Calculated properties

Formula  Symmetry  System  Method  Remark  Result
Bi2 O2 S1  P-3m1  ε_biax = -1% in the (0001) plane  AM05  -  volume 18.0 Å³ per atom
B2 In1 Mo4 P1  P-6m2  -  optB88-vdW  -  calculated band gap 0.00 eV
TaIrNiZn  I-4m2  -  GGA-PBEsol  -  bulk modulus 242 GPa
H1 I1  Cmc21  at 1 gigapascals  HSE06+D3  without LO-TO splitting  highest zone-center phonon 2112 cm⁻¹